We ran r2SCAN+U+rVV10 on magnesium manganese tin oxide (Mg₂MnSnO₆) (space group P-31c, no. 163) and found that its largest local moment is 2.59 Bohr magnetons, its magnetization is 0.00 T and its energy by which FM order is favored over the best competing order is -2 meV per magnetic atom.
We ran r2SCAN on yttrium copper oxide (Y₃CuO₅) (space group P31m, no. 157) and found that its V/N is 15.3 Å³/atom.
When CsFeSe2 (space group C2/c) is calculated with r2SCAN, the V/N is 31.9 Å³/atom.
We ran r2SCAN0 on Li2Ca2NdYF12 (space group P1) (remark: 4f moments left out) and found that its magnetic moment is 0.00 Bohr magnetons per atom.
When Li3FeN2 (space group Pmma) is calculated with r2SCAN, the largest local moment is 3.21 Bohr magnetons, the magnetization is 0.00 T and the energy by which FM order is favored over the best competing order is -671 meV per magnetic atom.
We ran spin-polarised G0W0@HSE06 (with PBEsol+U's spin-orbit coupling added) on Fe2ScVO6 (space group R3) (start: HSE06) and found that its QP band gap E_g (G0W0/HSE06, with SOC) is 2.22 eV, its CBM spin splitting (G0W0+SOC, HSE06 starting point) is 1.89 eV and its onset of unoccupied d states measured from E_C (G0W0+SOC, HSE06 starting point) is 0.00 eV.
We ran r2SCAN+rVV10 on the (201) face of iron telluride (FeTe₂) (space group Pnma, no. 62) (no spin) and found that its surface energy γ is 1.01 J/m^2.
We ran r2SCAN+rVV10 on AgGa₄P₃Se₂ (space group P-4m2, no. 115) and found that its magnetic moment is 0.00 Bohr magnetons per atom.
When calcium zinc oxide (CaZn₂O₃) (space group R3m, no. 160) is calculated with r2SCAN, the D_calc is 4.76 g/cm³, the formation energy ΔE_cp relative to the most competing phases is 89 meV/atom and the atomisation energy per atom is 4.33 eV atom⁻¹.
When copper palladium fluoride (CuPd₂F₆) (space group P2₁/c, no. 14) is calculated with r2SCAN, the D_calc is 5.52 g/cm³, the formation energy ΔE_cp relative to the most competing phases is 22 meV/atom and the atomisation energy per atom is 3.46 eV atom⁻¹.
We ran r2SCAN+rVV10 on molybdenum nickel phosphide (Mo₅NiP₂) (space group Pmmn, no. 59) and found that its D_calc is 8.84 g/cm³, its formation energy ΔE_cp relative to the most competing phases is 91 meV/atom, its atomisation energy per atom is 5.57 eV atom⁻¹ and its density of states at the Fermi level is 0.58 per eV per atom.
When zinc indium telluride (ZnInTe) (space group Cm, no. 8) is calculated with r2SCAN+rVV10, the D_calc is 5.99 g/cm³, the formation energy ΔE_cp relative to the most competing phases is 81 meV/atom, the atomisation energy per atom is 2.55 eV atom⁻¹ and the density of states at the Fermi level is 0.16 per eV per atom.